the gas-phase silylation Pt(CH3)3Cp + SiH4 → Pt(SiH3)(CH3)2Cp + CH4 was studied in transition-state theory with Eckart tunneling on ωB97M-V//ωB97X-D3(BJ) (remark: not checked against measurements; part of the path wasn't followed, so the barrier may be higher; a lower saddle may exist; one step's saddle wasn't found in DFT), where its decadic logarithm of the reaction rate constant in cm³ per molecule per second at 100 °C in the high-pressure limit equals -35.8, its decadic logarithm of the reaction rate constant in cm³ per molecule per second at 200 °C in the high-pressure limit equals -31.2, its decadic logarithm of the reaction rate constant in cm³ per molecule per second at 300 °C in the high-pressure limit equals -28.2 and its decadic logarithm of the reaction rate constant in cm³ per molecule per second at 400 °C in the high-pressure limit equals -26.0. Within transition-state theory with Eckart tunneling on ωB97M-V//ωB97X-D3(BJ), the gas-phase formation of Ir(OH)<sub>3</sub>F<sub>3</sub> and HF from Ir(OH)<sub>2</sub>F<sub>4</sub> and H<sub>2</sub>O by protonolysis (remark: this method missed its lab check on rates; strong spin-orbit coupling is left out) is found to have a decadic logarithm of the reaction rate constant in cm³ per molecule per second at 100 °C in the high-pressure limit of -31.6, a decadic logarithm of the reaction rate constant in cm³ per molecule per second at 200 °C in the high-pressure limit of -27.6, a decadic logarithm of the reaction rate constant in cm³ per molecule per second at 300 °C in the high-pressure limit of -24.9 and a decadic logarithm of the reaction rate constant in cm³ per molecule per second at 400 °C in the high-pressure limit of -23.1. Within transition-state theory with Eckart tunneling on PW6B95-D3(BJ)//ωB97X-D3(BJ), the metathesis reaction Ta(CH<sub>3</sub>O)<sub>5</sub> + SiH<sub>2</sub>Cl<sub>2</sub> → Ta(CH<sub>3</sub>O)<sub>4</sub>Cl + SiH<sub>2</sub>ClOCH<sub>3</sub> in the gas phase (remark: not checked against measurements; overstated, as the saddle lies below the reactants) is found to have a decadic logarithm of the reaction rate constant in cm³ per molecule per second at 100 °C in the high-pressure limit of -11.7, a decadic logarithm of the reaction rate constant in cm³ per molecule per second at 200 °C in the high-pressure limit of -12.7, a decadic logarithm of the reaction rate constant in cm³ per molecule per second at 300 °C in the high-pressure limit of -13.3 and a decadic logarithm of the reaction rate constant in cm³ per molecule per second at 400 °C in the high-pressure limit of -13.7. Within transition-state theory with Eckart tunneling on r2SCAN-D4//ωB97X-D3(BJ), the gas-phase protolysis TaH3Cp2 + CH3SH → TaH2(CH3S)Cp2 + H2 (remark: the same calculation in ωB97M-V missed its lab check on rates) is found to have a decadic logarithm of the reaction rate constant in cm³ per molecule per second at 100 °C in the high-pressure limit of -29.9, a decadic logarithm of the reaction rate constant in cm³ per molecule per second at 200 °C in the high-pressure limit of -26.6, a decadic logarithm of the reaction rate constant in cm³ per molecule per second at 300 °C in the high-pressure limit of -24.5 and a decadic logarithm of the reaction rate constant in cm³ per molecule per second at 400 °C in the high-pressure limit of -22.9. the gas-phase conversion of the N,N'-dimethylacetamidinate complex Rh(Me-amd)(CO)<sub>2</sub> to RhH(Me-amd)(PH<sub>2</sub>)(CO)<sub>2</sub> by oxidative addition of PH<sub>3</sub> (Me-amd: N,N'-dimethylacetamidinate) was studied in transition-state theory with Eckart tunneling on PW6B95-D3(BJ)//ωB97X-D3(BJ) (remark: the same calculation in ωB97M-V missed its lab check on rates; may be far slower at low pressure), where its decadic logarithm of the reaction rate constant in cm³ per molecule per second at 100 °C in the high-pressure limit equals -23.3, its decadic logarithm of the reaction rate constant in cm³ per molecule per second at 200 °C in the high-pressure limit equals -21.3, its decadic logarithm of the reaction rate constant in cm³ per molecule per second at 300 °C in the high-pressure limit equals -19.9 and its decadic logarithm of the reaction rate constant in cm³ per molecule per second at 400 °C in the high-pressure limit equals -18.9. Within transition-state theory with Eckart tunneling on PW6B95-D3(BJ)//ωB97X-D3(BJ), the gas-phase ligand exchange Co(acac)2 + SiH2I2 → Co(acac)I + SiH2IOC(CH3)(CHC(CH3)(O)) (acac: acetylacetonate) (remark: not checked against measurements) is found to have a decadic logarithm of the reaction rate constant in cm³ per molecule per second at 100 °C in the high-pressure limit of -17.2, a decadic logarithm of the reaction rate constant in cm³ per molecule per second at 200 °C in the high-pressure limit of -17.0, a decadic logarithm of the reaction rate constant in cm³ per molecule per second at 300 °C in the high-pressure limit of -16.8 and a decadic logarithm of the reaction rate constant in cm³ per molecule per second at 400 °C in the high-pressure limit of -16.7. Within transition-state theory with Eckart tunneling on r2SCAN-D4//ωB97X-D3(BJ), the gas-phase oxidative addition RhCp + H2S → RhHCp(SH) (remark: the same calculation in ωB97M-V missed its lab check on rates; in ωB97M-V at 300 °C it's limited by collisions, so only an upper bound; part of the path wasn't followed, so the barrier may be higher; needs a change of spin, so may be far slower; overstated, as the saddle lies below the reactants; may be far slower at low pressure) is found to have a log10 k<sub>HPL</sub> (triplet pathway, T = 100 °C, k in cm³/molecule/s) of -9.4, a log10 k<sub>HPL</sub> (triplet pathway, T = 200 °C, k in cm³/molecule/s) of -9.3, a log10 k<sub>HPL</sub> (triplet pathway, T = 300 °C, k in cm³/molecule/s) of -9.3 and a log10 k<sub>HPL</sub> (triplet pathway, T = 400 °C, k in cm³/molecule/s) of -9.3. Within transition-state theory with Eckart tunneling on r2SCAN-D4//ωB97X-D3(BJ), the gas-phase ligand exchange MoO2(acac)2 + Al(CH3)3 → MoO2(acac)(CH3) + Al(acac)(CH3)2 (acac: acetylacetonate) (remark: not checked against measurements; overstated, as the saddle lies below the reactants) is found to have a decadic logarithm of the reaction rate constant in cm³ per molecule per second at 100 °C in the high-pressure limit of -14.8, a decadic logarithm of the reaction rate constant in cm³ per molecule per second at 200 °C in the high-pressure limit of -15.1, a decadic logarithm of the reaction rate constant in cm³ per molecule per second at 300 °C in the high-pressure limit of -15.2 and a decadic logarithm of the reaction rate constant in cm³ per molecule per second at 400 °C in the high-pressure limit of -15.3.